Simulation summary

Compound; Theory; Remark; Length of the breaking Ir-Cl bond in the transition state [Å]; Magnitude of the TS imaginary frequency with the slab atoms held fixed [cm⁻¹]; Transition-state net Bader charge of the adsorbate [e]; Zero-point vibrational energy correction to the forward reaction barrier [eV]
IrCl(CO)₃* -> Ir(CO)₃* + Cl* on IrSi(011) with Si termination, in the b < a < c setting; rev-vdW-DF2; it probably has a faster way to split; 2.86; 35; -1.38; 0.01